At the DFT (r2SCAN) level, a (001) film of MgO (about 10 Å thick, with Ge for the outermost Mg) shows an ionization potential of 5.33 eV.